Simulation summary

DFT-PBEsol gives Sc$_2$RhPt (space group P4/mmm, no. 123) an E$_{form}$ of -1.10 eV per atom.
PET-OMat-S (machine-learned potential) gives LaIrGe$_2$Sn (space group I4mm, no. 107) (remark: without LO-TO splitting) a maximum zone-center phonon frequency (no LO-TO splitting) of 241 cm^-1.
DFT-PBEsol gives PdAuNiSn$_2$ (space group P3m1, no. 156) a frequency of the lowest Γ-point optical mode (negative values denote imaginary frequencies) of 61.21 cm^-1.
SOGGA gives Sr$_3$MgN (space group Pm-3m, no. 221) a calculated band gap of 0.00 eV.
DFT (LDA) gives TiAg5 (space group P4/mmm) (remark: doubtful: it includes the strain energy of another functional's geometry) an E$_{form}$ of 0.05 eV per atom.
DFT-PBEsol gives Ba3P2O2Te6 (space group P-3m1) a frequency of the lowest Γ-point optical mode (negative values denote imaginary frequencies) of -63.34 cm^-1.
PBEsol+SOC predicts that HfSiO$_4$ (space group I4$_1$/amd, no. 141) has a frequency of the lowest Γ-point optical mode (negative values denote imaginary frequencies) of 135.6 cm^-1.
DD-RSH-CAM gives SiO$_2$ (space group Ibam, no. 72) (at 6 GPa) a calculated band gap of 9.75 eV. Measurements on SiO2 (amorphous) at ambient pressure find a band gap of 8.9 eV (approximate).
BEEF-vdW gives Hf$_2$PtPd (space group Amm2, no. 38) an E$_{form}$ of -0.85 eV per atom.
DFT-r2SCAN predicts that HgAl$_2$PbCl$_4$ (space group C2/m, no. 12) has a density of 4.762 g/cc, an average distance from each atom to its closest neighbor of 2.432 Å, a lattice parameter along the a axis of 11.96 Å, a lattice constant b of 3.215 Å, a unit-cell edge length c of 12.41 Å and a β (conventional cell) of 118.0 deg.
DFT-PBEsol predicts that Ti$_2$RhPtPb$_2$ (space group P-6m2, no. 187) (on the lattice of Ti2RhPtAl2) has a frequency of the lowest Γ-point optical mode (negative values denote imaginary frequencies) of 62.52 cm^-1.
DFT-HSE06 predicts that AgMg$_2$GaO$_4$ (space group I-42m, no. 121) (+2.25% shear strain between [001] and [100]) has a calculated E$_g$^dir of 2.918 eV, an energy relative to the unstrained structure of 1.194 meV/atom and a shear stress component of 1.340 GPa.
MVS gives HfPtZnCu (space group I-4m2) a calculated band gap of 0.00 eV.
DFT (LDA) gives HfSe$_2$ (space group R-3m, no. 166) (at 0.5 GPa) a cell volume per atom of 23.6 Å³/atom.
DFT-HSE06 gives MgZr$_3$N (space group Pmmm, no. 47) (-3.6% uniaxial strain along [100]) a frequency of the lowest Γ-point optical mode (negative values denote imaginary frequencies) of 135.9 cm^-1.
M06-SX predicts that SrSn$_5$Te$_6$ (space group C2/m, no. 12) has a calculated band gap of 0.79 eV.
DFT-r2SCAN predicts that TaTiNb$_4$Si$_4$ (space group P4/m, no. 83) (+1% biaxial strain in the (001) plane, other dimensions held) has an average distance from each atom to its closest neighbor of 2.543 Å, a shortest Si nearest-neighbour distance of 2.432 Å and a maximum first-shell Si–neighbour separation r$_{max}$ of 2.700 Å.
DFT (LDA) gives NbAs (space group P4/nmm) (on the lattice of HfAs) an electronic density of states near the Fermi level (within about 0.2 eV) of 0.793 states/eV per atom and a ⟨v$_F$⟩ of 4.242 10⁵ m/s.
r2SCAN+rVV10 gives WTiS$_2$Se$_2$ (space group R3m, no. 160) (on the lattice of WSnS2Se2) an average distance from each atom to its closest neighbor of 2.497 Å and an average nearest-neighbor distance at the 6-coordinate Ti site of 2.517 Å.
DFT-r2SCAN gives Mo$_6$AlGe (space group Pm-3, no. 200) a cell volume per atom of 15.1 Å³/atom.
DFT-HSE06 predicts that ordered Sc$_{0.5}$In$_{0.25}$Al$_{0.25}$N (space group Pm, no. 6) (+2% uniaxial strain along [010], other dimensions held) has a calculated band gap of 2.76 eV.
DFT-r2SCAN predicts that Ba$_2$Sr$_2$CuPdO$_4$Se$_2$ (space group I-4m2, no. 119) has a cell volume per atom of 19.6 Å³/atom.
DFT-r2SCAN gives SrZrSi$_2$O$_7$ (space group Cmcm, no. 63) (remark: doubtful) an average electron effective mass of 1.78 m_0.
HSE06+BSE predicts that Sr$_2$CN$_2$BrI (space group Cm, no. 8) has an E$_b$ (lowest direct exciton) of 1.059 eV and a RI at 589 nm (incl. excitons) of 2.021.